Calculated properties

SiO2(101) (α-cristobalite, 4.9 single silanols/nm²), band of the bend of OH bonded to Si (the higher in wavenumber of 2 such; 2 modes per cell) at the reacting site after the step O-SiMe3* + Sn(NMe2)4 → O-Sn(NMe2)3* + SiMe3(NMe2) (earlier: SiMe3(NMe2) binds at O-H and loses NMe2 as HNMe2), 1.6 nm² supercell by PBEsol (remark: not checked against measurements; the product may have lower forms; rough, from few k-points) => infrared intensity (per cell, summed over both in-plane directions) 73 km/mol